Computed values

## O adsorbed on monolayer Rh on Pd/Ir(111)
PET-MAD (a learned potential) results
O adsorption energy at 1/4 ML: -3.34 eV
O adsorption energy from 1/4 to 1/2 ML: -2.68 eV
O adsorption energy from 1/2 to 1 ML: -1.54 eV
upright O vibration at 1/4 ML: 505 cm⁻¹

## substitutional P on Si site 4 (2 Ti and 3 Si neighbors) in layer 2 of the a-Ti0.50Si0.50/Si interface (sample 23)
PET-MAD (a learned potential, unrelaxed) results
segregation energy from the bulk: -0.167 eV

## P for Si in plane 1 (site 3, with 2 Ni and 2 Si as neighbours) at a contact of amorphous Ni0.50Si0.50 on Si, sample 2
a tunnelling model on HSE06+SOC results
log10 of the contact resistivity in Ω cm²: -8.96

## Ru (10-14) GB substitutionally co-doped with O (loose site) and S (tight site)
PET-MAD (a learned potential) results
segregation energy per defect: -1.48 eV
boundary energy: -0.163 J/m²
excess volume: 1.21 Å

## Σ19(116) grain boundary in W with Cl in hole 1 and Cl in hole 2 and its roomy atom taken out
PET-MAD (a learned potential) results
segregation energy per defect: -3.11 eV
boundary energy: -0.745 J/m²
excess volume: 1.22 Å

## B_Si point defect with 3 Ti, 2 Ge and 2 Si neighbours in amorphous Ti0.50(Si,Ge)0.50 at its contact with the Si0.5Ge0.5 substrate (site 4 of sample 4)
r²SCAN results
volume added by the dopant: -2.55 Å³
energy left once the dopant is taken out: 0.00047 eV
volume change left once the dopant is taken out, in size: 0.47 Å³

## indium dopant replacing silicon at site 6 of atomic plane 4 (coordinated by 4 Si) at the interface between silicon and amorphous Ti0.50Si0.50, wide sample 8
HSE06 (VASP, unrelaxed) results
segregation energy from the bulk: -0.859 eV
shift of the electron barrier: 0.285 eV

## substitutional Se on Si site 2 (2 Ti and 3 Si neighbors) in layer 2 of the a-Ti0.50Si0.50/Si interface (sample 14)
a tunnelling model on HSE06+SOC results
log10 of the contact resistivity in Ω cm²: -8.79

## O/Ti(0001)
r2SCAN (our DFT code, four layers) results
O adsorption energy at 1/4 ML: -6.39 eV
O adsorption energy from 1/4 to 1/2 ML: -6.09 eV
O adsorption energy from 1/2 to 1 ML: -5.25 eV
change in work function at 1/4 ML: -0.28 eV
upright O vibration at 1/4 ML: 473 cm⁻¹

## Mo Σ19(116) GB (model 2, V_Mo at the loose site, 2× cell)
PET-MAD (a learned potential) results
segregation energy per defect: -0.519 eV
boundary energy: 2.64 J/m²
excess volume: 0.256 Å

## As-doped a-Ti0.50Si0.50/Si contact (sample 1, dopant on Si site 8 in the film, coordination 7 Ti + 1 Si)
HSE06+SOC results
segregation energy from the bulk: -1.24 eV
shift of the electron barrier: -0.0153 eV

## single P hop via Si⁰-Si²⁺-O (Si(110)/SiO2 interface, model A, entry #40, r(Si-Si) = 2.33 Å, θ(Si-O-Si) = 145°, ε = +1.5%, q = +1)
HSE06 results
energy change in the hop: 0.986 eV
migration barrier: 1.26 eV